Task: estimate the HSE06 + transition-state theory with r2SCAN prefactors result for two H atoms trapped in an O vacancy in low-density amorphous InGaZnO4 (ρ = 4.75 g/cm³) (per-site values, averaged) (remark: a learned potential made the glass; not checked against measurements; a larger cell would probably lower r2SCAN's barrier at some sites).
Answer: log10 of the per-second rate, lowest barrier, for 2 M–H → H2 at charge 0 and 100 °C -5.3, log10 of the per-second rate, lowest barrier, for 2 M–H → H2 at charge 0 and 250 °C 0.0 and log10 of the per-second rate, lowest barrier, for 2 M–H → H2 at charge 0 and 400 °C 3.0

Q: What does r2SCAN + transition-state theory give for H_i in a-In-Ga-O (In:Ga = 2:1) (per-site values, averaged) (remark: a learned potential made the glass; not checked against measurements; in r2SCAN it would probably ionise first at some sites; leaves out hops that are too fast for the theory, which lowers the mean)?
A: The base-10 logarithm of the transition-state-theory rate (per second) of the lowest-barrier H hop between metal neighbors, q = -1, 400 °C is 7.1.

Task: estimate the HSE06 (relaxed in HSE06) + transition-state theory with r2SCAN prefactors result for one F atom replacing one O atom in amorphous In-Ga-Zn oxide (In:Ga:Zn atomic ratio 5:1:6) (per-site values, averaged) (remark: a learned potential made the glass; not checked against measurements; a lower hop is often missed; one hop doesn't show how mobile it is).
Answer: lg of the lowest-barrier F migration-hop rate in s⁻¹, charge +1, at 100 °C -10.9, lg of the lowest-barrier F migration-hop rate in s⁻¹, charge +1, at 250 °C -4.1 and lg of the lowest-barrier F migration-hop rate in s⁻¹, charge +1, at 400 °C -0.4

Task: estimate the DD-PBE0 + transition-state theory with r2SCAN prefactors result for Cl_i in a-In-Zn-O (In:Zn = 1:3) (per-site values, averaged) (remark: a learned potential made the glass; not checked against measurements; a lower hop is often missed; one hop doesn't show how mobile it is).
Answer: lg of the lowest-barrier Cl migration-hop rate in s⁻¹, charge -1, at 100 °C -5.0, lg of the lowest-barrier Cl migration-hop rate in s⁻¹, charge -1, at 250 °C 0.0 and lg of the lowest-barrier Cl migration-hop rate in s⁻¹, charge -1, at 400 °C 2.8